Computed values

1. ordered In0.75Ga0.25Sb (space group P-43m, #215): DFT-LDA (remark: doubtful) shear modulus (Hill average) 16.13 GPa, Young's modulus (Hill average) 43.56 GPa, highest zone-centre vibration of the computed cell 190.7 cm⁻¹, Poisson's ratio (Hill average) 0.350, Vickers hardness (empirical estimate) 2.435 GPa, longitudinal speed of sound in a polycrystal 3.473 km/s